Calculated properties

Compound	Symmetry	Method	Result
tetragonal Mg2ZnN2	P42/nmc	DFT-HSE06	volume 12.2 Å³/atom
tetragonal CaMg3SiN4	I41/a	DFT-r2SCAN	shear modulus 76 GPa; Young's modulus 192 GPa